Calculations on a surface Ru atom (bonded to H and 9 Ru; 1.2 Å below the adsorbate-free surface's top heavy atom) beside intact adsorbed C2H6 on Ru(0001), with a quarter layer of O in hcp hollows (2×2) (coverage 0.99 per nm²) with r²SCAN+rVV10 yield a ruthenium–hydrogen bond length of 2.01 Å, a minimum bond distance r_min(Ru–Ru) of 2.57 Å and a largest bond length d(Ru–Ru) of 2.71 Å.